MgCdHg₂SeTe₃ in Cm by r2SCAN → average nearest-neighbor distance around Cd (CN = 4) 2.779 Å, average nearest-neighbor distance around Hg (CN = 4) 2.805 Å
Mg2CdHgZn2Te6 in P2 by HSE06 → average nearest-neighbor distance around Cd (CN = 4) 2.859 Å, average nearest-neighbor distance around Hg (CN = 4) 2.865 Å
ZnCd₃Te₄ in Amm2 by r2SCAN → average nearest-neighbor distance around Cd (CN = 4) 2.834 Å
Mg3CdS3Se in Cm by r2SCAN → average nearest-neighbor distance around Cd (CN = 4) 2.560 Å, average nearest-neighbor distance around Mg (CN = 4) 2.489 Å
MgZn₂Cd₂Te₅ in P1 by PBEsol → average nearest-neighbor distance around Cd (CN = 4) 2.806 Å
RhCdIn in Imma by r2SCAN → average nearest-neighbor distance around Cd (CN = 4) 2.734 Å
Be₄Zn₃CdSe₈ in P1 by r2SCAN → average nearest-neighbor distance around Cd (CN = 4) 2.611 Å
BeMg₂CdTe₄ in Cm by r2SCAN → average nearest-neighbor distance around Cd (CN = 4) 2.810 Å, average nearest-neighbor distance around Mg (CN = 4) 2.790 Å